BiGeRb₂SbSn in Cm, monoclinic
functional: optB88-vdW
remark: doubtful: it includes the strain energy of another functional's geometry
enthalpy of mixing ΔH_mix from the P3m1 end members Rb₂Sn₂SbBi and Rb₂Ge₂SbBi: 6.572 meV/atom